DFT results

Formula  Space group  Theory  Result
Ba₂MgPd₂Al  Ibam  r2SCAN+rVV10  intraband plasma frequency 2.92 eV; Fermi velocity v_F (rms) 3.66 ×10⁵ m/s; electrical resistivity times electron MFP 23.6 ×10⁻¹⁶ Ω m²; plasma frequency along the direction where it is lowest 1.48 eV; plasma frequency along the direction where it is highest 3.50 eV; electrical resistivity times electron mean free path (ρ·λ) for transport along the best axis 16.9 ×10⁻¹⁶ Ω m²
CaYGa₃  Cmcm  r²SCAN  intraband plasma frequency 3.40 eV; Fermi velocity v_F (rms) 4.96 ×10⁵ m/s; electrical resistivity times electron MFP 22.3 ×10⁻¹⁶ Ω m²; plasma frequency along the direction where it is lowest 1.89 eV; plasma frequency along the direction where it is highest 4.01 eV; electrical resistivity times electron mean free path (ρ·λ) for transport along the best axis 16.7 ×10⁻¹⁶ Ω m²
Ba₄AgIn₃  P4/mmm  r²SCAN  intraband plasma frequency 2.73 eV; Fermi velocity v_F (rms) 3.81 ×10⁵ m/s; electrical resistivity times electron MFP 28.3 ×10⁻¹⁶ Ω m²; plasma frequency along the direction where it is lowest 2.29 eV; plasma frequency along the direction where it is highest 2.92 eV; electrical resistivity times electron mean free path (ρ·λ) for transport along the best axis 23.9 ×10⁻¹⁶ Ω m²
MgNb₂Pt₉  P4/mmm  r²SCAN  intraband plasma frequency 2.04 eV; Fermi velocity v_F (rms) 3.65 ×10⁵ m/s; electrical resistivity times electron MFP 54.6 ×10⁻¹⁶ Ω m²; plasma frequency along the direction where it is lowest 2.01 eV; plasma frequency along the direction where it is highest 2.05 eV; electrical resistivity times electron mean free path (ρ·λ) for transport along the best axis 52.9 ×10⁻¹⁶ Ω m²
Ca₄BiAsN  Cmcm  r2SCAN+rVV10  intraband plasma frequency 2.40 eV; Fermi velocity v_F (rms) 3.56 ×10⁵ m/s; electrical resistivity times electron MFP 32.8 ×10⁻¹⁶ Ω m²; plasma frequency along the direction where it is lowest 2.05 eV; plasma frequency along the direction where it is highest 2.57 eV; electrical resistivity times electron mean free path (ρ·λ) for transport along the best axis 29.1 ×10⁻¹⁶ Ω m²
Y₂CoGa  Amm2  r²SCAN  intraband plasma frequency 2.76 eV; Fermi velocity v_F (rms) 2.57 ×10⁵ m/s; electrical resistivity times electron MFP 18.4 ×10⁻¹⁶ Ω m²; plasma frequency along the direction where it is lowest 2.09 eV; plasma frequency along the direction where it is highest 3.41 eV; electrical resistivity times electron mean free path (ρ·λ) for transport along the best axis 13.2 ×10⁻¹⁶ Ω m²
Ga₂BiAs  R3m  r2SCAN+rVV10  intraband plasma frequency 1.06 eV; Fermi velocity v_F (rms) 4.34 ×10⁵ m/s; electrical resistivity times electron MFP 205 ×10⁻¹⁶ Ω m²; plasma frequency along the direction where it is lowest 0.45 eV; plasma frequency along the direction where it is highest 1.26 eV; electrical resistivity times electron mean free path (ρ·λ) for transport along the best axis 149 ×10⁻¹⁶ Ω m²
Er₅Co₄Si₁₄  P2₁/c  r²SCAN  intraband plasma frequency 1.91 eV; Fermi velocity v_F (rms) 2.77 ×10⁵ m/s; electrical resistivity times electron MFP 42.0 ×10⁻¹⁶ Ω m²; plasma frequency along the direction where it is lowest 0.95 eV; plasma frequency along the direction where it is highest 2.24 eV; electrical resistivity times electron mean free path (ρ·λ) for transport along the best axis 28.8 ×10⁻¹⁶ Ω m²
Sr3AuSn3Bi2  P-62m  r2SCAN+rVV10  intraband plasma frequency 4.16 eV; Fermi velocity v_F (rms) 6.22 ×10⁵ m/s; electrical resistivity times electron MFP 19.2 ×10⁻¹⁶ Ω m²; plasma frequency along the direction where it is lowest 3.62 eV; plasma frequency along the direction where it is highest 4.41 eV; electrical resistivity times electron mean free path (ρ·λ) for transport along the best axis 17.0 ×10⁻¹⁶ Ω m²
Sc₅Mg₃  Cmmm  r²SCAN  intraband plasma frequency 2.27 eV; Fermi velocity v_F (rms) 2.05 ×10⁵ m/s; electrical resistivity times electron MFP 20.7 ×10⁻¹⁶ Ω m²; plasma frequency along the direction where it is lowest 2.14 eV; plasma frequency along the direction where it is highest 2.35 eV; electrical resistivity times electron mean free path (ρ·λ) for transport along the best axis 19.4 ×10⁻¹⁶ Ω m²
Ti₃WN₄  Pm3̄m  r²SCAN  intraband plasma frequency 8.40 eV; Fermi velocity v_F (rms) 7.42 ×10⁵ m/s; electrical resistivity times electron MFP 5.26 ×10⁻¹⁶ Ω m²
Ag₆SbBr₁₂  R3̄  r2SCAN+rVV10  intraband plasma frequency 1.16 eV; Fermi velocity v_F (rms) 1.99 ×10⁵ m/s; electrical resistivity times electron MFP 75.8 ×10⁻¹⁶ Ω m²; plasma frequency along the direction where it is lowest 0.56 eV; plasma frequency along the direction where it is highest 1.36 eV; electrical resistivity times electron mean free path (ρ·λ) for transport along the best axis 55.3 ×10⁻¹⁶ Ω m²
Mg₄Pd₂Ga₃  C2/m  r²SCAN  intraband plasma frequency 5.20 eV; Fermi velocity v_F (rms) 8.34 ×10⁵ m/s; electrical resistivity times electron MFP 16.1 ×10⁻¹⁶ Ω m²; plasma frequency along the direction where it is lowest 4.37 eV; plasma frequency along the direction where it is highest 5.79 eV; electrical resistivity times electron mean free path (ρ·λ) for transport along the best axis 13.7 ×10⁻¹⁶ Ω m²
Ti₃RhPdIn₃  P6̄  r²SCAN  intraband plasma frequency 3.02 eV; Fermi velocity v_F (rms) 2.92 ×10⁵ m/s; electrical resistivity times electron MFP 17.8 ×10⁻¹⁶ Ω m²; plasma frequency along the direction where it is lowest 2.21 eV; plasma frequency along the direction where it is highest 4.19 eV; electrical resistivity times electron mean free path (ρ·λ) for transport along the best axis 11.3 ×10⁻¹⁶ Ω m²
BaZnSn  P6₃/mmc  r²SCAN  intraband plasma frequency 1.54 eV; Fermi velocity v_F (rms) 3.65 ×10⁵ m/s; electrical resistivity times electron MFP 88.5 ×10⁻¹⁶ Ω m²; plasma frequency along the direction where it is lowest 0.81 eV; plasma frequency along the direction where it is highest 1.80 eV; electrical resistivity times electron mean free path (ρ·λ) for transport along the best axis 69.2 ×10⁻¹⁶ Ω m²
CaLa₄P₅  Immm  r2SCAN+rVV10  intraband plasma frequency 2.29 eV; Fermi velocity v_F (rms) 2.75 ×10⁵ m/s; electrical resistivity times electron MFP 28.4 ×10⁻¹⁶ Ω m²; plasma frequency along the direction where it is lowest 1.75 eV; plasma frequency along the direction where it is highest 2.74 eV; electrical resistivity times electron mean free path (ρ·λ) for transport along the best axis 20.3 ×10⁻¹⁶ Ω m²